Calculated properties

crystal  space group  case  functional  mean bond length at the Na site for 12-fold coordination [Å]
KNaNb2O6  Pmma  2 + 2 superlattice  HSE06  2.782